DFT results

* ordered Hf$_{0.25}$Zr$_{0.75}$ (Pmm2, #25): PET-OMAD-S (machine-learned potential) (remark: without LO-TO splitting) highest zone-center phonon frequency 166 cm⁻¹
* ordered Cd$_{0.25}$Zn$_{0.75}$S$_{0.75}$Se$_{0.25}$ (R3m, #160): DFT (r2SCAN) (remark: without LO-TO splitting) highest zone-center phonon frequency 310 cm⁻¹
* SrNiAgGa (R3m, #160): DFT (PBEsol) (remark: without LO-TO splitting) highest zone-center phonon frequency 211 cm⁻¹
* BaCu2S2 (I41/amd), -3% biaxial strain in the (001) plane: r²SCAN+D3(BJ) (remark: without LO-TO splitting) highest zone-center phonon frequency 399 cm⁻¹